Calculated properties

compound  theory  remark  EF − Ev at the interface [eV]
I4/mcm Fe2B(101) on Cmcm TlI(010)  r2SCAN+rVV10 with HSE06 band edges  this method failed a lab check: a barrier's change between two metals on one substrate  1.62